First-principles data

[the RPA on a reaction (on r2SCAN's orbitals, with some energies from r2SCAN+U)] FeB3O6 in P63/mmc, reaction: cathode_Li (remark: from its rivals): mean voltage with Li down to 1.5 V by the RPA = 2.59 V
[r2SCAN] Ba₂ThZr₄N₈ in I4/mmm, #139: formation energy = -1.72 eV/atom
[r2SCAN] Cu₅AlO₄ in C2, #5: net magnetic moment = 0.00 μB/atom
[HSE06] TlLaTe₂ in R3̄m, #166: computed least direct gap = 2.18 eV, computed band gap with spin-orbit coupling = 1.23 eV
[r2SCAN+rVV10] Cu2RuTe3 in Pca21: volume = 20.2 Å³/atom
[r2SCAN] ZrNb3Mn6Fe2 in P3m1, (0001) surface: surface energy = 2.24 J/m2
[PBEsol] TiCrPt₄ in Pmmm, #47: bulk modulus = 244 GPa
[r2SCAN+U+rVV10] Ni₁₄O₁₃F₂ in R3̄m, #166: net magnetic moment = 0.00 μB/atom